Simulation summary

compound & system & theory & remark & reaction energy, ΔE [eV] \\
\hline
regular Si-O bond near the interface of SiO$_2$-covered Si$_{0.5}$Ge$_{0.5}$(001) strained to the Si lattice constant & 0.6 Å into the Si0.5Ge0.5 from interface 1, total charge 0, reaction: Si-O + NH3 → Si-NH2 + H-O & DFT-r2SCAN & one path at one site in one model; the bonds that change differ from those named; not checked against measurements & 1.52 \\